DFT results

crystal, space group, system, method, result
B4C, Cm, interstitial Ni, "the study of a defect (r2SCAN, against HSE06's band edges)", defect formation enthalpy at mid-gap EF under the growth conditions most favourable to the defect 3.05 eV; energy to form the interstitial from its elemental reservoir at a mid-gap Fermi level 2.68 eV
TlInS, P31m, -, r2SCAN+rVV10, shear modulus G 14 GPa; modulus of elasticity in tension 36 GPa